[r²SCAN] HfNbV2C4 (hafnium niobium vanadium carbide) (space group Cmmm): electronic DOS in a window of about ±0.2 eV centered on the Fermi energy = 0.503 states/eV per atom
[GGA-PBEsol] intermetallic Fe3GaSn2 (space group P6/mmm): calculated energy band gap = 0.0 eV
[BLYP] Ca4Au4Bi3As (space group Imm2): electronic DOS in a window of about ±0.4 eV centered on the Fermi energy = 0.209 states/eV per atom
[r²SCAN] B2CSe (space group I-42d): hole effective mass m_h* harmonically averaged over directions = 0.332 m_e